Calculated properties

DFT-HSE06 run on antiperovskite AlHo3C, electron carriers finished: Seebeck coefficient at 600 K (doping 1e+18 per cm³) = -32 μV/K, Seebeck coefficient at 600 K (doping 1e+19 per cm³) = -33 μV/K, Seebeck coefficient at 600 K (doping 1e+20 per cm³) = -45 μV/K, Seebeck coefficient at 600 K (doping 1e+21 per cm³) = -50 μV/K
r²SCAN with spin–orbit coupling run on BeSiAsP (#9) finished: undoped Seebeck coefficient (best conducting, 600 K) = -48 μV/K, undoped Seebeck coefficient (best conducting, 900 K) = -19 μV/K, undoped Seebeck coefficient (second, 600 K) = -137 μV/K, undoped Seebeck coefficient (second, 900 K) = -78 μV/K, undoped Seebeck coefficient (third, 600 K) = -187 μV/K, undoped Seebeck coefficient (third, 900 K) = -61 μV/K